| crystal | case | method | net magnetization [μB per atom] | experiment |
|---|---|---|---|---|
| L12-ordered Fe3Pt | uniaxial [110] strain of +4.5%, laterally clamped | optB88-vdW | 2.15 | unstrained Fe3Pt (Cu3Au (L1_2) type, ordered, Pm-3m): saturation moment per atom = 2.2 μB (extrapolated to 0 K, magnetization) |